PBEsol run on TiNbCo4Ag2 [P-4m2] finished: density of states within about 0.4 eV of the Fermi energy = 0.737 states/eV per atom, degree of spin polarisation around E_F = -30.67 %, maximum spin magnetic moment on a single atom = 0.348 Bohr magnetons
HSE06 run on AlMg2SbO6 [R3] finished: volume = 10.0 Å3/atom
HSE06 run on BaReF6 [R-3m], (11-20) facet, 7.5 Å thick film finished: net magnetization = 0.38 μ_B/atom
PBEsol run on LaPTe [Pnma] (remark: without LO-TO splitting) finished: highest-frequency Γ mode without LO–TO splitting = 283 1/cm
HSE06 run on Hf4Co7Ge3Si3 [R3m], neutral Co vacancy (6-fold site), 34-atom cell, from the pure elements (remark: doubtful: it includes the strain energy of another functional's geometry) finished: formation energy E_f = 2.31 eV
EAM (force field) run on WFePt2 [P4/mmm] finished: compression modulus = 197 GPa
HSE06 run on SrSb2 [P21/m], (110) facet, 6.4 Å thick film (remark: doubtful: it includes the strain energy of another functional's geometry) finished: E_surf = 0.47 J/m²
PET-OMat-S (machine-learned potential) run on Rh3NiAl6 [P3m1], v(Rh)⁰ (site 2 of 3), relative to the pure elements, supercell of 30 atoms finished: formation energy E_f = 2.33 eV
rMS-RPBEl run on ZrPtIn5 [P4/mmm], Pb(In) (11-fold site), site fraction 1/20 (remark: doubtful: it includes the strain energy of another functional's geometry) finished: ΔE_sub = 0.84 eV
PBEsol run on Li2WF6 [P-31m], W(Li)⁰, relative to the pure elements, supercell of 27 atoms finished: formation energy E_f = 9.19 eV
PBEsol run on SnHg3S4 [P-43m] finished: enthalpy of formation = -0.17 eV atom⁻¹
HSE06 run on Ti3WNi2 [P4/mmm], (110) facet, 6.6 Å thick film finished: density of states within about 0.2 eV of the Fermi energy = 0.685 states/eV per atom
r2SCAN run on Ru4Zn2GaGe [P4/mmm], v(Zn)⁰ (site 1 of 2), supercell size: 32 atoms finished: density of states within about 0.4 eV of the Fermi energy = 1.052 states/eV per atom
r2SCAN run on FeBiO4 [I41md] finished: density of states within about 0.4 eV of the Fermi energy = 0.160 states/eV per atom, degree of spin polarisation around E_F = 62.44 %, maximum spin magnetic moment on a single atom = 4.049 Bohr magnetons
r2SCAN run on SrYCuSe3 [P21/m], As(Se) (next to 1 Cu), site fraction 1/12 finished: a-axis lattice constant = 8.609 angstrom, unit cell dimension b = 4.061 angstrom, lattice constant c = 9.068 angstrom, d_avg (doped site to nearest atom) = 2.404 angstrom, relative variation of the volume per atom = 0.510 %
rVV10 run on SnGeSTe [Pm] finished: electron effective mass = 0.28 m₀
SG4 run on TiNbMo2 [Fm-3m], neutral Ti vacancy, 32-atom cell, from the pure elements (remark: doubtful: it includes the strain energy of another functional's geometry) finished: formation energy E_f = 4.02 eV
r2SCAN run on ScIn2N3 [P-3m1], Ti(Sc), site fraction 1/4 finished: ΔE_sub = 1.71 eV
PBEsol run on wolframite InTaO4 [P2/c], Tl(In), dopant: Tl, 25% finished: calculated widest band gap in the vicinity of the Fermi level = 2.866 eV, calculated highest occupied to lowest unoccupied eigenvalue gap = 2.866 eV
r²SCAN+D3(BJ) run on VMo2TaS8 [Pmm2], Cr substituting for Mo (site 2 of 2), 1 in 4 finished: degree of spin polarisation around E_F = -23.98 %, net spin magnetisation per cell = 2.593 Bohr magnetons, maximum spin magnetic moment on a single atom = 1.966 Bohr magnetons
vdW-DF run on antifluorite Li2S [Fm-3m], (110) surface, 12.0 Å film (remark: doubtful: it includes the strain energy of another functional's geometry) finished: E_surf = 0.68 J/m²
HSE06 run on TiWN [I41md], (110) surface, 7.4 Å film (remark: doubtful: it includes the strain energy of another functional's geometry) finished: E_surf = 3.11 J/m²
PBEsol run on M-type GdTaO4 [C2/c], Nb(Ta), site fraction 1/4 finished: net spin magnetisation per cell = 28 Bohr magnetons, maximum spin magnetic moment on a single atom = 6.872 Bohr magnetons
PET-OMAD-S (machine-learned potential) run on BaPdAlSi2 [I-4m2] finished: c44 = 50.69 GPa, Poisson's ratio ν_H in the Hill approximation = 0.281, longitudinal wave velocity of the polycrystalline aggregate = 4.936 km s⁻¹, v_t (polycrystal) = 2.725 km s⁻¹, θ_D from the mean sound velocity = 335.0 K